DFT results

Formula	Space group	System	Functional	Remark	Result	experimental value
orthorhombic chromium monoboride (0 0 1)	-	7.3 Å film	WC	doubtful	work function φ 4.5 eV	CrB (Cmcm): work function 3.03 eV (298 K)
ZrTiTe4	P2/m	sheet, 1 layer	rev-vdW-DF2	doubtful: the k-mesh, or the interpolation on it, may be too coarse	average DOS within approximately ±0.2 eV of the Fermi level 0.347 states/eV per atom	-
Ga3ScAl2N6 (10-10)	P31m	9.8 Å film	PBEsol	-	ionization potential (IP) 6.0 eV	-
gamma-triphosphorus pentanitride (1 0 0)	-	6.5 Å film	PBEsol	-	work function φ 6.5 eV	-
Al4PAs2Sb	-	(11-20) film, about 8 Å thick (on the ordered crystal's own axes)	PBE	-	ionization potential (IP) 5.2 eV	-
FeCl2 (ferrous chloride)	R-3m	sheet, 2 layers	LDA (VWN)	-	average DOS within approximately ±0.2 eV of the Fermi level 0.829 states/eV per atom; spin polarization near the Fermi level -100 %; highest spin moment of any atom 3.491 μ_B	-
GaAlN2 (0 1 0)	Cm	7.9 Å film	HSE06@PBE	-	EA 3.3 eV	-
SrPtAs (11-20)	P63/mmc	4.2 Å film	RPBE	-	average DOS within approximately ±0.4 eV of the Fermi level 0.567 states/eV per atom	-
Mg3S2Te	P31m	-	PET-MAD-S 1.6 (machine-learned potential)	-	VRH shear modulus G 17.61 GPa; E_VRH 47.15 GPa; C11 75.13 GPa; C12 38.56 GPa; C13 34.02 GPa; C33 75.09 GPa	-
LaNiBN	P4/nmm	Cu substituting for Ni, 1 in 8	PET-OMat-S (machine-learned potential)	-	ΔE_sub 0.7 eV	-
Ti (titanium)	P6/mmm	(0001) surface, 14.9 Å film	PBE	-	E_surf 1.9 J m-2	Ti (P63/mmc): mean surface energy 1.7 J/m²
ScIn3O6	R3	Cd incorporated on the Sc sublattice, 1 in 4	PBEsol	-	M_tot per cell 1 μ_B; highest spin moment of any atom 0.104 μ_B	-
3C-SiC	F-43m	(110) surface, 4.7 Å film, hydrogen-capped	LDA	-	ionization potential (IP) 5.4 eV	-
Ti2SiGe	C2/m	(100) surface, 8.7 Å film	r²SCAN+rVV10	-	work function φ 3.8 eV	-
CdTl3InAs4Se	R3m	-	MACE-MPA-0+D3(BJ) (machine-learned potential)	-	average volume per atom 30 Å^3/atom	-
RuPt2RhNi2	C2	-	SevenNet-0 (machine-learned potential)	-	formation energy 0.0 eV atom⁻¹	-